{"compound": "TiSb2O6F2", "space_group": "No. 147", "method": "r²SCAN+D3(BJ)", "lowest zone-center optical phonon frequency (negative if imaginary) [cm^-1]": 78.13}
{"compound": "ZrWSi", "space_group": "No. 69", "method": "DFT (LDA)", "remark": "doubtful: it includes the strain energy of another functional's geometry", "formation energy [eV per atom]": -0.49}